Simulation summary

* As1 I1 Mg2 (11-20) (R3m, rhombohedral), d_slab = 11.0 Å: PBEsol average nearest-neighbor distance 2.587 Å, geometric slab thickness excluding atomic radii 9.408 Å, shortest interatomic distance 2.452 Å
* Al2 O7 Si2, slab model of the (001) surface, thickness ≈ 9 Å, indices referred to the ordered cell, Ga substituted for the outermost Al: PBEsol average nearest-neighbor distance 1.651 Å, thickness between the outermost atoms 7.366 Å, shortest interatomic distance between a substituted site and the remainder of the film 1.745 Å